Computed values

1. interstitial H in non-crystalline In-Al oxide of metal ratio In:Al = 2:1, site mean: DD-PBE0 (remark: a learned potential made the glass; not checked against measurements; leaves out levels buried in the valence band, so may be too shallow; some of its traps are shallow in r2SCAN, and may ionise in a larger cell) filled KS level relative to the conduction band edge, charge state -1, as a hydroxyl next to two trapped electrons -1.51 eV